DFT results

[HSEsol] (110) Sr5N2Se2 surface [#12], film thickness 9.2 Å: ionization potential (IP) = 4.1 eV
[rMS-RPBEl] ZrTa5Ru6 [P2/m], (001) surface, 13.6 Å film (remark: doubtful: it includes the strain energy of another functional's geometry): surface energy = 2.3 J m-2
[LDA] CaCu2Al2 [#139], Ga_Al defect, site fraction 1/10: DOS near EF (about ±0.4 eV) = 0.484 states/eV per atom
[PBEsol] LaPd4Ge2 [#136]: DOS near EF (about ±0.4 eV) = 0.541 states/eV per atom